compound; space group; system; theory; remark; result
Mg5S3Se2; I-4m2; -; PET-OMAD-S (machine-learned potential); without LO-TO splitting; highest Γ-point phonon frequency 374 1/cm
MoTi4C5; R-3m; [0001] axis strained by +1.5%, remaining dimensions unchanged; rev-vdW-DF2; -; theoretical energy band gap 0.00 eV
Mo2Hf2C3N; R3m; -; PET-MAD-S 1.6 (machine-learned potential); without LO-TO splitting; highest Γ-point phonon frequency 626 1/cm
barium yttrium tantalate (Ba2YTaO6); P4/mmm; [110] axis strained by +2%, remaining dimensions unchanged; DFT (PBEsol); -; effective mass of electrons 0.63 m_0
Cu10EuP4; C2/m; -; PBE+U; -; net magnetization 0.47 μB/atom
TiZr2HfSe8; I-42m; -; SevenNet-0+D3(BJ) (machine-learned potential); -; cell volume per atom 22.7 Å³/atom
ZrSiSe4; P-4m2; -; PET-OMat-S (machine-learned potential); -; cell volume per atom 23.6 Å³/atom
VRbI2O8; P-1; -; r2SCAN meta-GGA; -; maximum local spin moment 0.000 μ_B
Ni3Co3FeMn; Pmm2; -; vdW-DF; doubtful: it includes the strain energy of another functional's geometry; formation energy from the elements 0.04 eV/atom
Sn2Sb2Se5; Cm; +1.6% biaxial strain in the (001) plane; DFT (PBEsol); doubtful; E(ε) − E(0) 4.153 meV atom⁻¹
TeSe5; P1; -; PET-OMAD-S+D3(BJ) (machine-learned potential); -; cell volume per atom 23.6 Å³/atom
CuZnMg; Imma; uniaxial strain ∥ [100]: +2.4%; DFT-LDA; -; electronic density of states near the Fermi level (within about 0.2 eV) 0.236 states/eV per atom